1. Fr₂Rb₂CdSb₂ in R-3m, #166: r²SCAN+rVV10 shifted to the HSE06 gap ordinary index no at 589 nm (E ⊥ c) 2.63, refractive index nc at 589 nm 4.12
2. KCuThSe₃ in Cmcm, #63: r²SCAN+rVV10 shifted to the HSE06 gap refractive index for 589 nm light polarised parallel to the a-axis 2.70, n (E ∥ b, λ = 589 nm) 2.44, refractive index nc at 589 nm 2.72
3. ZnFe₂V₃O₁₁ in P-1, #2: r²SCAN+U shifted to the HSE06 gap index of refraction at 589 nm approximately perpendicular to the bc-plane 2.24, refractive index at 589 nm in a direction 17° from the b axis 2.34, index of refraction at 589 nm for light polarized 14° from the c-axis 2.45
4. Ra₂ZnBi₂ in Ibam, #72: r²SCAN shifted to the HSE06 gap + spin-orbit coupling refractive index for 589 nm light polarised parallel to the a-axis 3.49, n (E ∥ b, λ = 589 nm) 3.17, refractive index nc at 589 nm 3.79
5. BaPbI₄ in C2/m, #12: r²SCAN shifted to the HSE06 gap + spin-orbit coupling index of refraction at 589 nm approximately perpendicular to the bc-plane 2.29, index of refraction at 589 nm for light polarized 8° from the c-axis 2.35, n (E ∥ b, λ = 589 nm) 2.42
6. Ag₂ZnF₈ in P4/mcc, #124: r²SCAN shifted to the HSE06 gap ordinary index no at 589 nm (E ⊥ c) 1.84, refractive index nc at 589 nm 2.06
7. CsPdHCl6 in P-1: r²SCAN+rVV10 shifted to the HSE06 gap refractive index at 589 nm in a direction 7° from the b axis 2.29, index of refraction at 589 nm almost perpendicular to the ab-plane 2.42, refractive index at 589 nm in a direction 4° from the a axis 2.70
8. MgTiMo(PO₄)₃ in R3c, #161: r²SCAN+U shifted to the HSE06 gap ordinary index no at 589 nm (E ⊥ c) 1.86, refractive index nc at 589 nm 2.44
9. C₁₁H₁₀Br₂O₂ in P-1, #2: r²SCAN+rVV10 shifted to the HSE06 gap refractive index at 589 nm in a direction 35° from the b axis 1.63, index of refraction at 589 nm for light polarized 22° from the c-axis 1.87, refractive index at 589 nm in a direction 37° from the a axis 1.92
10. Rb3CuCd2F9 in C2/m: r²SCAN shifted to the HSE06 gap n (E ∥ b, λ = 589 nm) 1.49, index of refraction at 589 nm for light polarized 28° from the c-axis 1.49, refractive index at 589 nm in a direction 30° from the a axis 1.51
11. YNbN₂ in P6₃/mmc, #194: r²SCAN shifted to the HSE06 gap ordinary index no at 589 nm (E ⊥ c) 4.45, refractive index nc at 589 nm 4.47
12. CaOsF₆ in R-3, #148: r²SCAN shifted to the HSE06 gap ordinary index no at 589 nm (E ⊥ c) 1.55, refractive index nc at 589 nm 1.59
13. CsCuSc₂S₄ in Cmcm, #63: r²SCAN shifted to the HSE06 gap refractive index for 589 nm light polarised parallel to the a-axis 2.92, n (E ∥ b, λ = 589 nm) 2.65, refractive index nc at 589 nm 3.05
14. Cu₂ZnO₄ in I4₁/a, #88: r²SCAN shifted to the HSE06 gap ordinary index no at 589 nm (E ⊥ c) 3.47, refractive index nc at 589 nm 4.04
15. Tutton's salt Rb₂Fe(SO₄)₂·6H₂O: r²SCAN+U shifted to the HSE06 gap index of refraction at 589 nm approximately perpendicular to the bc-plane 1.52, n (E ∥ b, λ = 589 nm) 1.53, index of refraction at 589 nm for light polarized 8° from the c-axis 1.54 [experiment: refractive index = 1.4836 (single crystal, at 687 nm, middle principal value)]
16. V2O2BrCl in Pmm2: r²SCAN+U+rVV10 shifted to the HSE06 gap refractive index for 589 nm light polarised parallel to the a-axis 2.16, n (E ∥ b, λ = 589 nm) 2.05, refractive index nc at 589 nm 2.07
17. C₁₈H₁₉BrO₂ in P2₁, #4: r²SCAN+rVV10 shifted to the HSE06 gap refractive index at 589 nm in a direction 5° from the a axis 1.70, n (E ∥ b, λ = 589 nm) 1.78, index of refraction at 589 nm almost perpendicular to the ab-plane 1.94
18. NpTaO₆ in C2/m, #12: r²SCAN shifted to the HSE06 gap index of refraction at 589 nm approximately perpendicular to the bc-plane 2.54, index of refraction at 589 nm for light polarized 4° from the c-axis 2.56, n (E ∥ b, λ = 589 nm) 2.57
19. CdI2-type silicon disulfide: r²SCAN+rVV10 shifted to the HSE06 gap ordinary index no at 589 nm (E ⊥ c) 2.78, refractive index nc at 589 nm 2.49
20. Na2MnSn2S6 in C2/m: r²SCAN shifted to the HSE06 gap n(589 nm, E ⊥ ab) 2.32, refractive index at 589 nm in a direction 45° from the b axis 2.61, refractive index at 589 nm in a direction 45° from the a axis 2.64
21. AcScMoO6 in P312: r²SCAN shifted to the HSE06 gap ordinary index no at 589 nm (E ⊥ c) 2.24, refractive index nc at 589 nm 2.20
22. C₁₁H₁₆N₃O₈P in P-1, #2: r²SCAN+rVV10 shifted to the HSE06 gap index of refraction at 589 nm for light polarized 43° from the c-axis 1.59, refractive index at 589 nm in a direction 49° from the a axis 2.00, refractive index at 589 nm in a direction 42° from the b axis 2.15
23. ZrSnS₃ in P2₁/m, #11: r²SCAN+rVV10 shifted to the HSE06 gap index of refraction at 589 nm for light polarized 4° from the c-axis 2.95, n (E ∥ b, λ = 589 nm) 3.70, index of refraction at 589 nm approximately perpendicular to the bc-plane 5.22
24. Cu₂NpBr₆ in P2₁/c, #14: r²SCAN+rVV10 shifted to the HSE06 gap n (E ∥ b, λ = 589 nm) 2.14, index of refraction at 589 nm for light polarized 8° from the c-axis 2.14, index of refraction at 589 nm approximately perpendicular to the bc-plane 2.55